{"formula": "decomposition of surface-bound CH₂C(O)CHC(CH)O to surface-bound CHC(O)CHC(CH)O and hydrogen adatom on Ir(100)", "xc": "harmonic transition-state theory on rev-vdW-DF2", "remark": "this method missed its lab check on barriers", "log10(k_f/s⁻¹) at 200 °C": 8.4, "log10(k_f/s⁻¹) at 300 °C": 9.2, "log10(k_f/s⁻¹) at 400 °C": 9.8, "log10 of the site-normalized backward rate constant in s⁻¹ at unit coverages, 300 °C": 6.8}